Calculated properties

Compound, Case, Method, Remark, Quadrupole coupling C_Q of ¹¹⁵In [MHz]
reduced-density amorphous InGaZnO4 (ρ = 5.24 g cm⁻³), "In atom (bonded to 5 O; 3.31 Å from the defect) at an O vacancy holding one H (charge +1; as H on metal; the missing O was bonded to 2 Ga and 1 Zn; nearest metals Ga at 1.9 Å, Zn at 2.7 Å, Ga at 3.1 Å, Zn at 3.2 Å and Ga at 3.3 Å)", HSE06 on r2SCAN geometries, "such values missed their lab check, which had only other elements; a learned potential made the glass", 360